Computed values

Compound; Space group; System; Functional; Remark; Result
antiperovskite Sr3SnO; Pm-3m; O-site vacancy; HSE06; further charges may be stable; "charge-state transition level (+1/0) referenced to the VBM 0.07 eV; charge-state transition level (+1/0) under the CBM 0.08 eV"
As3 La1 Zn3; Pnma; As self-interstitial; HSE06; further charges may be stable; "charge-state transition level (+1/−1) referenced to the VBM 0.36 eV; charge-state transition level (+1/−1) under the CBM 0.08 eV"
wolframite-type ScTaO4; -; O self-interstitial; r2SCAN with HSE06 band edges; -; charge-state transition level (+3/+2) referenced to the VBM 0.63 eV
Cr1 O3; Ama2; O-site vacancy, 4b site (0.25, 0.28, 0.13); r2SCAN+rVV10 with HSE06 band edges; further charges may be stable; "charge-state transition level (+1/0) referenced to the VBM 1.97 eV; charge-state transition level (+1/0) under the CBM 1.44 eV"
Ag3 S2 Sb1 Se2; C2; F replacing Se; HSE06; -; "charge-state transition level (+1/−1) referenced to the VBM 0.89 eV; charge-state transition level (+1/−1) under the CBM 0.19 eV"
Ca2 O4 Sn1; Pbam; Sn self-interstitial; r2SCAN with HSE06 band edges; further charges may be stable; "charge-state transition level (0/−2) referenced to the VBM 3.88 eV; charge-state transition level (0/−2) under the CBM 0.61 eV"
Ba4 Bi2 O1; I4mm; Te replacing Bi, Wyckoff position 2a (0, 0, 0.53); r2SCAN+rVV10 with HSE06 band edges; further charges may be stable; charge-state transition level (+1/0) referenced to the VBM 1.06 eV
F6 Sn1 Zn1; R-3; Sb replacing Sn; r2SCAN with HSE06 band edges; further charges may be stable; "charge-state transition level (+1/−1) referenced to the VBM 5.05 eV; charge-state transition level (+1/−1) under the CBM 1.30 eV"
rhombohedral perovskite LaAlO3; -; N–vacancy defect pair (N(O)–V(O)); PBE0; "N_O–v_O(+6) may not be converged; N_O–v_O(+5) may not be converged"; charge-state transition level (+6/+5) referenced to the VBM 0.86 eV
Cu2Ga2TeS3; C2; N on S's site, site 2b at 0 0.78 0.5; DD-RSH-CAM; -; "charge-state transition level (0/−1) referenced to the VBM 0.84 eV; charge-state transition level (0/−1) under the CBM 1.39 eV"
Zn3InGaO6; R3m; In vacancy; HSE06; -; charge-state transition level (+1/0) referenced to the VBM 0.71 eV
monoclinic HfO2; P21/c; Ba–C defect pair (Ba(Hf)–C(O)); HSE06; "the host may rearrange around Ba_Hf–C_O(+4); Ba_Hf–C_O(+4) may not be converged"; "charge-state transition level (+4/+2) referenced to the VBM 2.37 eV; charge-state transition level (+4/+2) under the CBM 3.35 eV"